{"formula": "intermediate local minimum on the potential energy surface for the gas-phase addition VOCl3 + BCl3 → V(BCl2O)Cl4", "case": "singlet, with both the old and the new bonds", "xc": "ωB97X-D3(BJ)", "B–Cl distance (bond broken in the reaction) [Å]": 2.02, "Mayer bond index of the B-Cl bond that the reaction cleaves": 0.67, "separation of the vanadium and chlorine atoms between which the reaction forms a bond [Å]": 2.38, "Mayer bond order (MBO) of the V–Cl bond created during the reaction": 0.76, "separation of the boron and oxygen atoms between which the reaction forms a bond [Å]": 1.47, "Mayer bond order (MBO) of the B–O bond created during the reaction": 0.86}